compound  theory  formation energy [eV/atom]  experiment
tetragonal potassium azide  r2SCAN  -0.19  formation enthalpy = -0.33 kcal/mol, or -0.00358 eV/atom